{"compound": "ZrNiBi", "space_group": "Cmcm", "method": "rVV10", "remark": "without LO-TO splitting", "highest optical phonon frequency at Γ [cm^-1]": 244}
{"compound": "Ag3Cu", "space_group": "P4/nmm", "method": "PBEsol", "remark": "without LO-TO splitting", "highest optical phonon frequency at Γ [cm^-1]": 219}
{"compound": "CaPt3Si", "space_group": "I4mm", "method": "HSE06", "remark": "without LO-TO splitting", "highest optical phonon frequency at Γ [cm^-1]": 476}
{"compound": "LaPdCuSn2", "space_group": "P4/nmm", "method": "PBEsol", "remark": "without LO-TO splitting", "highest optical phonon frequency at Γ [cm^-1]": 207}
{"compound": "FeSeS", "space_group": "P213", "method": "PET-OMat-S (machine-learned potential)", "remark": "without LO-TO splitting", "highest optical phonon frequency at Γ [cm^-1]": 363}
{"compound": "AgCdGaTe3", "space_group": "Cm", "method": "MACE-MPA-0+D3(BJ) (machine-learned potential)", "remark": "without LO-TO splitting", "highest optical phonon frequency at Γ [cm^-1]": 206}
{"compound": "Mg4IrPtSi2", "space_group": "P-6m2", "method": "PET-OMat-S (machine-learned potential)", "remark": "without LO-TO splitting", "highest optical phonon frequency at Γ [cm^-1]": 344}
{"compound": "V8W", "space_group": "I4/mmm", "method": "PBEsol", "remark": "without LO-TO splitting", "highest optical phonon frequency at Γ [cm^-1]": 268}
{"compound": "Pb2CGe", "space_group": "R3m", "method": "PET-MAD-S 1.6 (machine-learned potential)", "remark": "without LO-TO splitting", "highest optical phonon frequency at Γ [cm^-1]": 450}
{"compound": "MnCo3B2", "space_group": "Fmm2", "method": "PBEsol", "remark": "without LO-TO splitting", "highest optical phonon frequency at Γ [cm^-1]": 584}
{"compound": "Co2PtNi2", "space_group": "R-3m", "method": "EAM (force field)", "remark": "without LO-TO splitting", "highest optical phonon frequency at Γ [cm^-1]": 301}
{"compound": "Ga5As4Sb", "space_group": "I-4", "method": "PBEsol", "remark": "without LO-TO splitting", "highest optical phonon frequency at Γ [cm^-1]": 258}